First-principles data

crystal & symmetry & case & method & remark & hole conductivity effective mass (directional harmonic mean) [m0] \\
\hline
SnPbSSe & Pm, #6 & uniaxially strained by -0.75% along [010] & rev-vdW-DF2 & doubtful: the k-points may have missed a band edge, or a crossing of bands & 0.377 \\